DFT results

1. amorphous Co72P16B12: r²SCAN (remark: a learned potential made the glass) volumetric mass density 7.898 g/cm3, mean coordination number ⟨r⟩ 11.7, average distance between bonded atoms 2.419 Å, energy of formation from the elements -0.101 eV per atom
2. Al₂O₃-HfO₂-ZrO₂ glass (molar ratio 37:41.1:21.9): r2SCAN+rVV10 (remark: a learned potential made the glass) volumetric mass density 5.791 g/cm3, Young's modulus (Y) 147 GPa, ⟨CN_cation⟩ 5.44, average distance between bonded atoms 1.973 Å, energy of formation from the elements -3.45 eV per atom
3. Te₆₃Ge₃₂Ga₅ glass: a learned potential volumetric mass density 5.314 g/cm3, number density 29.88 atoms/nm³, average coordination 2.888
4. amorphous Ni54Co27Zr19: r²SCAN (remark: a learned potential made the glass) volumetric mass density 8.469 g/cm3, mean coordination number ⟨r⟩ 12.1, average distance between bonded atoms 2.611 Å, energy of formation from the elements -0.141 eV per atom
5. TiO₂-Al₂O₃ glass (molar ratio 68.4:31.6): r2SCAN+rVV10 (remark: a learned potential made the glass) volumetric mass density 3.664 g/cm3, Young's modulus (Y) 138 GPa, ⟨CN_cation⟩ 5.20, average distance between bonded atoms 1.890 Å, energy of formation from the elements -3.26 eV per atom
6. Hf₀.₆₄Al₀.₃₆O₁.₃N₀.₃₅ glass: r2SCAN+rVV10 (remark: a learned potential made the glass) volumetric mass density 7.884 g/cm3, Young's modulus (Y) 158 GPa, ⟨CN_cation⟩ 5.57, average distance between bonded atoms 2.032 Å, energy of formation from the elements -3.10 eV per atom
7. amorphous Si55B32La13 oxynitride with 28% N: r2SCAN+rVV10 (remark: a learned potential made the glass) volumetric mass density 3.011 g/cm3, Young's modulus (Y) 80.6 GPa, ⟨CN_cation⟩ 4.01, average distance between bonded atoms 1.799 Å, energy of formation from the elements -2.37 eV per atom
8. amorphous Fe65Zr18Ni12Al5: r²SCAN (remark: a learned potential made the glass) volumetric mass density 7.333 g/cm3, mean coordination number ⟨r⟩ 12.5, average distance between bonded atoms 2.701 Å, energy of formation from the elements -0.0161 eV per atom
9. Te₈₅Se₉Sb₆ glass: r2SCAN+rVV10 (remark: a learned potential made the glass) volumetric mass density 5.704 g/cm3, Young's modulus (Y) 19.6 GPa, mean coordination number ⟨r⟩ 2.32, average distance between bonded atoms 2.827 Å, energy of formation from the elements 0.0983 eV per atom
10. SnO₂-Ga₂O₃-MgO glass (molar ratio 60.8:17:22.2): r2SCAN+rVV10 (remark: a learned potential made the glass) volumetric mass density 5.764 g/cm3, Young's modulus (Y) 122 GPa, ⟨CN_cation⟩ 5.37, average distance between bonded atoms 2.024 Å, energy of formation from the elements -1.99 eV per atom
11. TiO₂-Nb₂O₅ glass (molar ratio 88.9:11.1): r2SCAN+rVV10 (remark: a learned potential made the glass) volumetric mass density 4.109 g/cm3, Young's modulus (Y) 111 GPa, ⟨CN_cation⟩ 5.65, average distance between bonded atoms 1.951 Å, energy of formation from the elements -3.19 eV per atom
12. amorphous Si11Ge10Te68Se11: r2SCAN+rVV10 (remark: a learned potential made the glass) volumetric mass density 5.010 g/cm3, Young's modulus (Y) 19.1 GPa, mean coordination number ⟨r⟩ 2.50, average distance between bonded atoms 2.616 Å, energy of formation from the elements 0.00297 eV per atom
13. amorphous Fe69P19Si12: r²SCAN (remark: a learned potential made the glass) volumetric mass density 6.768 g/cm3, mean coordination number ⟨r⟩ 11.8, average distance between bonded atoms 2.540 Å, energy of formation from the elements -0.145 eV per atom
14. SnO₂-ZnO-WO₃ glass (molar ratio 47:33:20): r2SCAN+rVV10 (remark: a learned potential made the glass) volumetric mass density 6.356 g/cm3, Young's modulus (Y) 91.7 GPa, ⟨CN_cation⟩ 5.17, average distance between bonded atoms 2.000 Å, energy of formation from the elements -1.84 eV per atom
15. ZrO₂-BaO-HfO₂ glass (molar ratio 52:33:15): r2SCAN+rVV10 (remark: a learned potential made the glass) volumetric mass density 5.852 g/cm3, Young's modulus (Y) 87.5 GPa, ⟨CN_cation⟩ 6.46, average distance between bonded atoms 2.366 Å, energy of formation from the elements -3.55 eV per atom
16. Ge₅₀S₃₆Sb₁₄ glass: r2SCAN+rVV10 (remark: a learned potential made the glass) volumetric mass density 4.370 g/cm3, Young's modulus (Y) 43.9 GPa, mean coordination number ⟨r⟩ 3.16, average distance between bonded atoms 2.456 Å, energy of formation from the elements -0.0675 eV per atom
17. amorphous Ge31Se58S11: a learned potential volumetric mass density 3.662 g/cm3, number density 30.70 atoms/nm³, average coordination 2.63
18. glassy Co₅₄Nb₂₀P₁₇Fe₉: r²SCAN (remark: a learned potential made the glass) volumetric mass density 8.173 g/cm3, mean coordination number ⟨r⟩ 12.1, average distance between bonded atoms 2.589 Å, energy of formation from the elements -0.186 eV per atom
19. amorphous Fe56B25Co19: r²SCAN (remark: a learned potential made the glass) volumetric mass density 7.478 g/cm3, mean coordination number ⟨r⟩ 12.0, average distance between bonded atoms 2.427 Å, energy of formation from the elements -0.00644 eV per atom
20. amorphous Si58Al33Sr9 oxynitride with 50% N: r2SCAN+rVV10 (remark: a learned potential made the glass) volumetric mass density 3.082 g/cm3, Young's modulus (Y) 149 GPa, ⟨CN_cation⟩ 4.37, average distance between bonded atoms 1.894 Å, energy of formation from the elements -2.08 eV per atom
21. In₂O₃-Ga₂O₃-Al₂O₃ glass (39 mol% Ga₂O₃ and 9 mol% Al₂O₃, balance In₂O₃): r2SCAN+rVV10 (remark: a learned potential made the glass) volumetric mass density 5.983 g/cm3, Young's modulus (Y) 107 GPa, ⟨CN_cation⟩ 5.08, average distance between bonded atoms 2.032 Å, energy of formation from the elements -1.99 eV per atom
22. SiO₂-MgO-Al₂O₃ glass (molar ratio 68.7:28.7:2.6): r2SCAN+rVV10 (remark: a learned potential made the glass) volumetric mass density 2.563 g/cm3, Young's modulus (Y) 86.2 GPa, ⟨CN_cation⟩ 4.22, average distance between bonded atoms 1.760 Å, energy of formation from the elements -2.98 eV per atom
23. amorphous Co83Zr12Hf5: r²SCAN (remark: a learned potential made the glass) volumetric mass density 8.995 g/cm3, mean coordination number ⟨r⟩ 12.5, average distance between bonded atoms 2.627 Å, energy of formation from the elements -0.0271 eV per atom
24. amorphous Hf51Ba28Ti21 oxide: r2SCAN+rVV10 (remark: a learned potential made the glass) volumetric mass density 6.874 g/cm3, Young's modulus (Y) 83.6 GPa, ⟨CN_cation⟩ 6.36, average distance between bonded atoms 2.307 Å, energy of formation from the elements -3.55 eV per atom
25. HfO₂-SiO₂-Ta₂O₅-TiO₂ glass (molar ratio 63.4:16.1:7.5:12.9): r2SCAN+rVV10 (remark: a learned potential made the glass) volumetric mass density 7.416 g/cm3, Young's modulus (Y) 123 GPa, ⟨CN_cation⟩ 5.77, average distance between bonded atoms 2.015 Å, energy of formation from the elements -3.44 eV per atom
26. Al₂O₃-ZnO glass (molar ratio 65.3:34.7): r2SCAN+rVV10 (remark: a learned potential made the glass) volumetric mass density 3.565 g/cm3, Young's modulus (Y) 141 GPa, ⟨CN_cation⟩ 4.44, average distance between bonded atoms 1.842 Å, energy of formation from the elements -2.92 eV per atom
27. amorphous Fe65B18Y17: r²SCAN (remark: a learned potential made the glass) volumetric mass density 6.377 g/cm3, mean coordination number ⟨r⟩ 11.5, average distance between bonded atoms 2.643 Å, energy of formation from the elements 0.0416 eV per atom
28. amorphous Ge20As19Se37S24: r2SCAN+rVV10 (remark: a learned potential made the glass) volumetric mass density 3.744 g/cm3, Young's modulus (Y) 17.8 GPa, mean coordination number ⟨r⟩ 2.59, average distance between bonded atoms 2.348 Å, energy of formation from the elements -0.158 eV per atom
29. Se₆₃Sb₂₂S₁₅ glass: r2SCAN+rVV10 (remark: a learned potential made the glass) volumetric mass density 4.535 g/cm3, Young's modulus (Y) 16.5 GPa, energy of formation from the elements -0.0434 eV per atom
30. SiO₂-doped HfO₂ glass (11 mol% SiO₂): r2SCAN+rVV10 (remark: a learned potential made the glass) volumetric mass density 8.794 g/cm3, Young's modulus (Y) 147 GPa, ⟨CN_cation⟩ 6.18, average distance between bonded atoms 2.074 Å, energy of formation from the elements -3.64 eV per atom
31. Ta₂O₅-Ga₂O₃-ZnO glass (molar ratio 42.6:21.3:36.1): r2SCAN+rVV10 (remark: a learned potential made the glass) volumetric mass density 6.929 g/cm3, Young's modulus (Y) 100 GPa, ⟨CN_cation⟩ 5.11, average distance between bonded atoms 1.954 Å, energy of formation from the elements -2.58 eV per atom
32. Te₅₆.₆As₁₈Sb₁₃Se₁₂.₄ glass: a learned potential volumetric mass density 5.555 g/cm3, number density 30.05 atoms/nm³, average coordination 2.64